Computed values

Formula & Space group & Case & Theory & Energy of substitution [eV] \\
\hline
MgCo$_6$AsP$_3$ & P$\bar{6}$m2, No. 187 & Ir replacing Co (4-fold site), 1 of 18 replaced & MACE-MPA-0 (machine-learned potential) & 0.48 \\